{"formula": "rutile TiO2", "sg": "P42/mnm", "case": "Os on Ti's site, charge +1, spin 3/2, about D2h symmetry, nucleus: O with 1 Os at 1.94 Å and 2 Ti at 2.00 to 2.01 Å, 1.94 Å from the atom with the most spin, mean of 4 alike", "xc": "r2SCAN on HSE06 geometries", "remark": "in a test radical the isotropic part was over 25% off the all-electron value", "¹⁷O A_iso [MHz]": -6.06, "A_dip(¹⁷O) (A∥ = A_iso + 2A_dip) [MHz]": 3.81}
{"formula": "a-SiO2 with 4.1 F/nm²", "case": "ligand transfer F* + AlH(CH3)2 → H* + AlF(CH3)2, which hands H to a top Si atom (originally bonded to 3 O and 1 F), 1.45 nm² surface cell", "xc": "r2SCAN+rVV10", "remark": "one patch of a glass that a learned potential made; the surface is metastable, as it has a lower form", "H-Si distance of the newly formed bond in the product [angstrom]": 1.46}
{"formula": "Hf1 O4 Zr1", "sg": "Pc", "case": "Ta-O pair (Ta_Hf–O_i), polar orthorhombic phase, Hf and Zr in alternate (001) planes, charge -2, spin 1/2, about C1 symmetry, nucleus: Hf with 8 O at 2.10 to 2.59 Å, 3.32 Å from the atom with the most spin", "xc": "PBEsol on HSE06 geometries", "remark": "hardly checked against measurements for such a metal; the isotropic part lacks core polarization", "A_iso(¹⁷⁷Hf) [MHz]": -5.29, "¹⁷⁷Hf dipolar HFC A_dip (A∥ = A_iso + 2A_dip) [MHz]": 1.64}
{"formula": "orthorhombic antipolar ZrO2 (space group No. 61, Pbca) containing uncompensated oxygen vacancies on 3.12% of the O sublattice", "case": "lattice-matched to the (001) plane of the polar phase at +2% biaxial strain, in its own lowest-energy orientation, Zr32O62 supercell", "xc": "r2SCAN+rVV10", "remark": "not checked against measurements", "smallest pseudocubic lattice constant [angstrom]": 4.944, "pseudocubic lattice parameter bpc, with apc ≤ bpc ≤ cpc [angstrom]": 5.164, "largest pseudocubic lattice parameter [angstrom]": 5.374}
{"formula": "MgAl2O4 spinel", "sg": "Fd-3m", "case": "Zn at the Al position (ZnAl)", "xc": "r2SCAN with HSE06 band edges + a polaron self-interaction correction", "remark": "may be too deep; the host's gap may be too narrow; this method missed its lab check", "(0/-) CTL above the VBM [eV]": 2.46, "(0/-) CTL below the CBM [eV]": 4.72}
{"formula": "zinc-blende SiGe", "sg": "F-43m", "case": "Ag on Si's site, an ordered alloy, net spin 1 μB at charge 0 and 2 μB at charge -1", "xc": "HSE06", "remark": "the spin is unsure; such values missed their lab check", "emission bandwidth at 0 K for electron capture by a center of charge 0 [eV]": 0.04, "PL band width W(0 K) for hole capture by the -1 state [eV]": 0.07}
{"formula": "Al1 N1", "case": "Si-N pair (Si_Al–N_i), charge -1, spin 1/2, about C1 symmetry, nucleus: Si with 4 N at 1.71 to 1.85 Å, part of the defect and with the most spin", "xc": "HSE06", "remark": "this charge is never the stable one", "integrated spin magnetization in the atom's Voronoi volume [electrons]": 0.318, "site-projected net spin of s character (PAW sphere) [electrons]": 0.036, "p-projected spin magnetization within the atom's PAW sphere [electrons]": 0.072, "integrated d spin density inside the atomic PAW sphere [electrons]": 0.035}
{"formula": "Pd2 Si1", "sg": "P-62m", "case": "Cd diffusing by the vacancy mechanism, substitutional on the Pd site, paired with V_Pd", "xc": "optB86b-vdW on r2SCAN geometries", "remark": "the same calculation in r2SCAN missed its lab check", "activation energy for diffusion with a frozen-in vacancy concentration [eV]": 1.17}
{"formula": "reaction IrCl* → Ir* + Cl* on Al/Ir-terminated IrAl(110) precovered with 3.9 I per nm²", "case": "surface cell area 1.02 nm²", "xc": "rev-vdW-DF2", "remark": "this method missed its lab check on clean surfaces' barriers", "reaction barrier measured from the adsorbed reactant [eV]": 0.53, "Ea of the reverse step, with the products adsorbed apart as the reference [eV]": 0.28, "change in transition-state energy from the clean surface, with both energies relative to the gas [eV]": 0.20}
{"formula": "alpha-Al2O3", "case": "C-Mg pair (CAl–MgAl), charge -1, spin 1/2, about C1 symmetry, nucleus: Mg with 6 O at 1.94 to 2.10 Å, part of the defect, 2.96 Å from the atom with the most spin", "xc": "HSE06", "remark": "the isotropic part lacks core polarization", "principal value of A(²⁵Mg) with the lowest magnitude [MHz]": -0.28, "principal value of A(²⁵Mg) with the second-largest magnitude [MHz]": -0.38, "largest-magnitude principal value of the ²⁵Mg hyperfine tensor [MHz]": -0.86}
{"formula": "fluorinated bixbyite Y2O3(111) with a bridging fluorine density of 3.1 × 10¹⁴ cm⁻²", "case": "surface Y atom (bonded to 5 O, and to O of the adsorbate; 1.4 Å below the adsorbate-free surface's top heavy atom) beside reacted acetylacetone (enol) (split into C5H7O2 (on Y) and H (on O)), surface concentration Γ = 0.52 nm⁻²", "xc": "HSE06 ΔSCF on r2SCAN+rVV10 geometries", "remark": "its lab check passed, but had no case like this; other products may be lower; less sure for a transition metal in a compound", "ΔEB(Y 3d5/2) relative to the substrate line [eV]": 0.47}
{"formula": "gallium zinc oxide (amorphous, 1 Ga per 1 Zn)", "case": "O atom (neighbours Ga at 1.88 Å (which has 4 O), Ga at 1.91 Å (4 O), Zn at 1.91 Å (3 O); 2.35 Å from the defect) at an O vacancy (charge +2; the missing O was bonded to 1 Ga and 3 Zn; nearest metals Ga at 2.1 Å, Zn at 2.2 Å, Zn at 2.3 Å, Zn at 2.4 Å and Zn at 3.7 Å), broadened by 1 eV, energy scale aligned to the experimental peak of ZnO", "xc": "LAK with a full core hole on r2SCAN geometries", "remark": "such values missed their lab check; a learned potential made the glass", "O K-edge XANES peak energy (peak 5 of 5) [eV]": 546.9}
{"formula": "rutile GeO2:H (P42/mnm) with H_O on 3.12% of O sites, 2.2×10²¹ cm⁻³", "case": "neutral dopants on a regular lattice, r2SCAN cell of the dopant-free crystal, SOC off", "xc": "HSE06 on r2SCAN geometries", "remark": "this method missed its lab check; the band is ill-defined, so it's taken as rigid; dopant states pin the Fermi level, so the carrier count is an estimate", "EF − EV [eV]": 5.029, "blue shift of the absorption edge [eV]": 1.479}
{"formula": "amorphous In-Ga-Zn oxide (In:Ga:Zn = 3:1:1)", "case": "In atom (bonded to 5 O at 2.08 to 2.20 Å), defect-free, quenched sample 6", "xc": "LAK on r2SCAN geometries", "remark": "such values missed their lab check, which had only other elements; a learned potential made the glass", "¹¹⁵In nuclear quadrupole coupling constant (C_Q) [MHz]": 161}
{"formula": "amorphous Ga-Zn oxide (Ga:Zn = 1:5)", "case": "Zn atom (bonded to 4 O; 2.63 Å from the defect) at interstitial H (charge +1; as a hydroxyl; nearest metals Zn at 2.4 Å, Zn at 2.5 Å, Zn at 2.5 Å, Zn at 2.6 Å and Zn at 2.6 Å)", "xc": "r2SCAN", "remark": "not checked against measurements; a learned potential made the glass; without the cell's charged background, about 0.2 eV higher per unit of positive charge; with the core hole its sign may differ", "initial-state Zn 1s core-level binding energy shift relative to the Zn average in the defect-free film [eV]": 0.13, "defect-induced initial-state shift in the Zn 1s binding energy of the same atom [eV]": -0.20}
{"formula": "surface step HfF* + H* → Hf* + HF* on the Hf/N-terminated HfN(100) surface", "xc": "harmonic transition-state theory on rev-vdW-DF2", "remark": "this method missed its lab check on barriers; freeing the products takes more than this barrier; a lower minimum lies just before the saddle; only an estimate, as no saddle converged; a reactant or product has no intact minimum", "log10 of the forward rate coefficient in s⁻¹ per surface site at 200 °C, for unit coverages of the reactants": -15.7, "log10 of the forward rate coefficient in s⁻¹ per surface site at 300 °C, for unit coverages of the reactants": -10.8, "log10 of the forward rate coefficient in s⁻¹ per surface site at 400 °C, for unit coverages of the reactants": -7.3}
{"formula": "antipolar orthorhombic (Pbca) HfO2 with Al on 6.25% of the cation sites and Ta on 6.25% of the cation sites", "case": "clamped to the polar phase's (001) plane at -2% biaxial strain, in its own lowest orientation, one quasi-random Hf28Al2Ta2O64 cell", "xc": "HSE06 on r2SCAN+rVV10 geometries", "remark": "not checked against measurements", "HOMO energy relative to the polar Pca2_1 film, anion-aligned [eV]": -0.07, "ΔE_CBM vs polar Pca21 film (anion alignment) [eV]": -0.20}
{"formula": "Ga1 In1 O4 Zn1", "sg": "P2/m", "case": "W-Zn pair (WIn–ZnGa), Ga and Zn ordered in rows, charge 0, spin 1, on the In site with 6 O at a mean 2.19 Å, about Cs symmetry, nucleus: Zn with 4 O at 1.93 to 2.05 Å, 3.56 Å from the atom with the most spin, mean of 2 alike", "xc": "HSE06", "remark": "sensitive to the k-mesh; the isotropic part lacks core polarization", "⁶⁷Zn principal hyperfine coupling constant (smallest in magnitude) [MHz]": 2.47, "zinc-67 hyperfine interaction along the principal axis of intermediate coupling strength [MHz]": 2.54, "largest-magnitude principal value of the ⁶⁷Zn hyperfine tensor [MHz]": 3.03}
{"formula": "bare CoSi2(111), ending in a Si-Co-Si trilayer", "case": "ordered monolayer of the phosphonic acid C18H39O3P (R-PO(OH)2 → RPO3H* + ½ H2, R = octadecyl)", "xc": "r2SCAN+rVV10 on rev-vdW-DF2 geometries", "remark": "this kind of calculation missed its lab check; at one density or more, a proton has passed between the heads, so the equation gives their average form; at one density or more, includes a rearrangement of the surface", "packing density with the lower energy per molecule (3.28 vs. 4.1) [molecules/nm²]": 4.10}
{"formula": "P on Ti's site in amorphous Ti42Si8N50", "case": "mean over sites", "xc": "r2SCAN", "remark": "not checked against measurements; a learned potential made the glass; some hops differ from the host atom's; sites were chosen for an easy hop of the host's atom", "Eb(solute–V_Ti), neighbouring pair, positive for attraction [eV]": 0.96}
{"formula": "transition state of the gas-phase ligand exchange Ni(CH2CHCH2)Cp + Al(C2H5)3 → Ni(C2H5)Cp + Al(CH2CHCH2)(C2H5)2", "case": "singlet PES, step 1/2", "xc": "ωB97X-D3(BJ)", "remark": "spin-contaminated", "Al-C bond distance (bond that forms during the reaction) [angstrom]": 2.33, "Mayer bond order of the Al–C bond formed in the reaction": 0.40}
{"formula": "gaseous Ni(OH)(dmamp)", "case": "name: (1-dimethylamino-2-methyl-2-propoxo)(hydroxo)nickel", "xc": "binary-encounter-Bethe (BEB) theory on Hartree-Fock orbitals with an ωB97M-V threshold", "remark": "not checked against measurements; its ionization threshold is unsure", "total electron impact ionisation cross-section at 10 eV [Å²]": 0.0776, "total electron impact ionisation cross-section at 12 eV [Å²]": 0.393, "total electron impact ionisation cross-section at 15 eV [Å²]": 1.85, "total electron impact ionisation cross-section at 20 eV [Å²]": 6.02, "total electron impact ionisation cross-section at 30 eV [Å²]": 12.9, "total electron impact ionisation cross-section at 50 eV [Å²]": 19.6}
{"formula": "freestanding (101)-oriented tetragonal Hf0.5Zr0.5O2 (P42/nmc) thin film with a thickness of 6 cation layers", "case": "indexed on a 3.6 × 3.6 × 5.2 Å cell, Hf and Zr in alternate planes, with 2 H2O taken up on each face, doped with 1 Si for Hf per 45 Å² cell, dopants in the second cation layer at the face with the higher vacuum level before doping", "xc": "LDA on r2SCAN+rVV10 geometries", "remark": "the same calculation in r2SCAN+rVV10 missed its lab check", "E_seg(Si) relative to a mid-film site (negative means segregation is preferred) [eV per Si]": -0.275}
{"formula": "(0001) face of beta-Si3N4 bearing 6.0 NH2 and 6.0 NH species per square nanometre", "case": "C atom (in a molecule with no bond to the surface; bonded to 2 H and 2 C) of intact adsorbed Si(nPr)(OMe)3, surface concentration Γ = 0.67 nm⁻²", "xc": "r2SCAN ΔSCF on r2SCAN+rVV10 geometries", "remark": "not checked against measurements", "core-level C 1s binding-energy shift (relative to C bonded to 2 H and 2 C in gaseous Si(nPr)(OMe)3) [eV]": -0.80, "initial-state part of the C 1s shift (relative to C bonded to 2 H and 2 C in gaseous Si(nPr)(OMe)3) [eV]": 0.02, "final-state (screening) part of the C 1s shift (relative to C bonded to 2 H and 2 C in gaseous Si(nPr)(OMe)3) [eV]": -0.82}
{"formula": "MeOH adsorbed on fluorinated MgO(111), with 13.1 bridging F per nm²", "case": "adsorbed without dissociation, 1.09/nm²", "xc": "ωB97M-V//r2SCAN+rVV10", "remark": "not checked against measurements", "electronic adsorption energy ΔE_ads, exothermic negative [eV]": -0.21}
{"formula": "single Ni interstitial in bond-switching amorphous SiO2 of ordinary density", "case": "net charge 0, mean of per-cell minimum-energy sites", "xc": "PBEsol on r2SCAN geometries", "remark": "not checked against measurements; the glass is a bond-switching model", "solution energy relative to bulk Ni [eV]": 2.93, "solution energy relative to an isolated Ni atom [eV]": -2.53}
{"formula": "m-ZrO2", "case": "La-vacancy pair (LaZr–VO), charge 0, spin 1/2, on the O site with 3 Zr at a mean 2.09 Å, about C1 symmetry, nucleus: O with 4 Zr at 2.09 to 2.28 Å, 2.09 Å from the atom with the most spin", "xc": "HSE06", "¹⁷O A_iso [MHz]": -6.64, "A_dip(¹⁷O) (A∥ = A_iso + 2A_dip) [MHz]": -1.48, "¹⁷O CQ [MHz]": -0.78, "EFG asymmetry (Vxx − Vyy)/Vzz": 0.80, "integrated spin magnetization in the atom's Voronoi volume [electrons]": 0.010, "site-projected net spin of s character (PAW sphere) [electrons]": 0.001}
{"formula": "otherwise hydrogen-terminated Si(110) surface", "case": "those unreacted Si-H bonds that were held in place (7 per cell) around the step SiHCl3(g) → SiHCl2* + Cl* (at two bonded surface atoms (bare Ge and bare Ge)), cell area 1.3 nm²", "xc": "finite-field PBEsol", "remark": "not checked against measurements; each bond is taken as a local mode", "summed IR stretch intensity (before the step, E ⊥ surface) [km/mol]": 53}
{"formula": "Co_Ni at the Σ7 (321)[-111] STGB in CsCl-type NiAl", "case": "solute coverage 3.26 atoms/nm²", "xc": "LDA + Landauer transport", "remark": "the same calculation in r2SCAN missed its lab check on pure metals' clean boundaries; what a magnetic solute adds depends strongly on the functional; the functionals differ on the solute's moment; may not be converged; its magnetic state is unsure", "added area-specific resistance vs. the undoped boundary [fΩ m²]": 0.196, "RA [fΩ m²]": 0.889, "electron reflection coefficient R (mean) [%]": 48.3, "Landauer–Büttiker conductance per unit area [×10¹⁵ S/m²]": 0.5432}
{"formula": "a single Al adatom on Co(0001) under 3% of biaxial tension", "xc": "r2SCAN+rVV10", "remark": "this method missed its lab check on metal adatoms", "ΔE_ads from the free atom (negative = exothermic) [eV]": -3.912}
{"formula": "bixbyite In2O3", "sg": "Ia-3", "case": "Ti-O pair (Ti_In–O_i), charge -1, C1 symmetry, local vibrational mode: the 4th highest of 4, mostly of atoms other than the defect's O", "xc": "r2SCAN", "remark": "its lab check passed, but had no case like this; may lie within the host's longitudinal optical band", "harmonic frequency [1/cm]": 665, "harmonic LVM frequency with the defect's ¹⁶O replaced by ¹⁸O [1/cm]": 661, "localized-mode frequency in the harmonic approximation with an O at 2.48 Å from the defect's O labeled as ¹⁸O rather than ¹⁶O [1/cm]": 653}
{"formula": "T-phase (P4mm) PbZr0.5Ti0.5O3 (001) layer between two grounded Cr (001) contacts", "case": "17 cation planes thick, ending in (Zr,Ti)O2, ordered alloy, bcc Cr strained to fit the film, abrupt single-domain model", "xc": "RPBE on r2SCAN+rVV10 geometries", "remark": "the same calculation in HSE06 missed its lab check; carriers spilled into the film in r2SCAN+rVV10, so barriers and fields reflect a pinned band edge, not the interface", "Φn (P pointing away from the interface) [eV]": 0.52, "conduction-band offset from the electrode Fermi level (P toward the interface) [eV]": -0.10, "Schottky barrier for holes ΦBp (P away from the contact) [eV]": 1.98, "hole SBH at the interface on the head side of the polarization vector [eV]": 2.60}